DFT results

An O atom (bonded to 3 Ga at 1.82 to 1.99 Å) in amorphous Ga2O3 (defect-free, quenched sample 5) was studied in r2SCAN with semicore states (remark: such values missed their lab check; a learned potential made the glass), where its C_Q(¹⁷O) equals 5.36 MHz.